Computed values

r²SCAN predicts that the defect pair of titanium and off-center fluorine, each replacing one molybdenum atom, in molybdenum (Im-3m) (108-site supercell, 2.07 Å apart, on lattice sites 2.73 Å apart, sharing 1 host neighbour, F beside 3 Mo) (remark: this method missed its lab check on indium's pairs in Cu and Ag; may include binding to the vacancy beside F) has a binding energy of the complex (positive if association is favoured) of 0.395 eV.
r²SCAN gives the Cu-S pair (Cu on Ru's site and S on Ru's site) in Ru (P63/mmc) (96-site supercell, 4.81 Å apart, on lattice sites 4.27 Å apart, sharing no host neighbours) (remark: this method missed its lab check on indium's pairs in Cu and Ag) a binding energy of the complex (positive if association is favoured) of 0.050 eV.